We ran PBEsol on HSE06 geometries on substitutional iron in diamond-cubic germanium (at the measured lattice, charge -2, spin 2, about D2d symmetry, nucleus: Ge with 4 Ge at 2.44 to 2.46 Å, 3.97 Å from the atom with the most spin, mean of 8 alike) (remark: another electronic state than HSE06's; the isotropic part lacks core polarization) and found that its ⁷³Ge isotropic HF parameter a is -2.49 MHz and its anisotropic ⁷³Ge hyperfine coupling constant b (A∥ = a + 2b) is -0.20 MHz.
When a magnesium atom occupying a germanium lattice site in α-quartz germanium dioxide (charge +2, spin 2, about C1 symmetry, nucleus: Ge with 4 O at 1.72 to 1.82 Å, 3.42 Å from the atom with the most spin) is calculated with HSE06 (remark: a lower, rearranged state exists; the ground state is unsure; the isotropic part lacks core polarization), the ⁷³Ge isotropic HF parameter a is 4.29 MHz and the anisotropic ⁷³Ge hyperfine coupling constant b (A∥ = a + 2b) is 0.08 MHz.
We ran PBEsol on HSE06 geometries on interstitial W in zinc-blende SiGe [F-43m] (an ordered alloy, charge +1, spin 1/2, about C3v symmetry, nucleus: Ge with 4 Si at 2.40 to 2.52 Å and 1 W at 2.79 Å, 2.79 Å from the atom with the most spin, mean of 3 alike) (remark: sensitive to the k-mesh; the isotropic part lacks core polarization) and found that its ⁷³Ge isotropic HF parameter a is -0.84 MHz and its anisotropic ⁷³Ge hyperfine coupling constant b (A∥ = a + 2b) is -2.39 MHz.